Calculated properties

## alpha-Al2O3 in R-3c, Y on Al's site next to a vacancy of O, charge +1, spin 1/2, about C1 symmetry, nucleus: O with 4 Al at 1.91 to 1.98 Å, 4.24 Å from the atom with the most spin
DD-PBE0 on HSE06 geometries results
isotropic ¹⁷O hyperfine coupling a: -24.4 MHz
axial ¹⁷O hyperfine coupling b (A∥ = a + 2b): -4.25 MHz
quadrupole coupling eQVzz/h of ¹⁷O: 2.90 MHz
net spin on the atom (in its Voronoi cell): 0.033 electrons